DFT results

PBEsol predicts that tetragonal Nb2Si2BiSb (P4mm) has a volume of 18.5 Å³/atom.

r²SCAN+rVV10 predicts that Zr2Ag2InSn3 (Fmmm) has a volume of 20.9 Å³/atom.